Calculated properties

## KLaAl₈ (0 1 0) (space group C2/m), 6.6 Å thick film
DFT (PBE) results
work function Φ: 3.71 eV

## Fe3Si (space group Fm-3m), (110) surface, 5.9 Å film
BLYP results
work function Φ: 4.19 eV

## Cu2Sb (space group P4/nmm), (100) surface, 10.1 Å film
WC results
work function Φ: 4.61 eV

## ordered GeS₀.₅Se₀.₅, neutral antisite Ge on the S sublattice in a sheet, 36-atom simulation cell
DFT-LDA results
work function Φ: 4.64 eV

## HfW (1 1 0) (space group Pm3̄m), 7.0 Å thick film
DFT (PBEsol) results
work function Φ: 4.66 eV

## HfN (101̄0) (space group P6₃/mmc), 10.9 Å thick film
DFT (PBEsol) results
work function Φ: 3.80 eV
measured: HfN (Fm-3m): work function = 3.7 eV

## PbGeCSi (112̄0) (space group R3m), 7.6 Å thick film
DFT (PBE) results
remark: doubtful
work function Φ: 4.22 eV

## Fe, (001) film, about 7 Å thick, with Mn for the outermost Fe
DFT (PBE) results
work function Φ: 3.82 eV

## Sc₂VN₃ (101̄0) (space group P3̄m1), 5.2 Å thick film
DFT-LDA results
work function Φ: 3.16 eV

## ScP (112̄0) (space group P6₃/mmc), 9.2 Å thick film
DFT (PBE) results
work function Φ: 3.89 eV

## SnCuO2 (space group P4/nmm), (100) surface, 7.7 Å film
revPBE+D3(BJ) results
work function Φ: 4.48 eV

## Fe₂NiO₃, (001) surface slab, roughly 13 Å in thickness, outermost Fe sites occupied by Cr
DFT (PBEsol) results
work function Φ: 2.83 eV